DFT results

Q: What does HSE06@PBE give for Ca2OS in P-4m2?
A: The calculated minimum vertical band gap is 3.983 eV.

Q: What does HSE06@PBE give for BaNCTeCl in #11?
A: The calculated minimum vertical band gap is 3.545 eV.

Task: estimate the HSE06@PBE result for W4S5Se3 in Cm (Cm order with 40% unlike pairs).
Answer: calculated minimum vertical band gap 1.871 eV

Q: What does PBE0@PBE give for α-beryllium chloride?
A: The calculated minimum vertical band gap is 8.795 eV.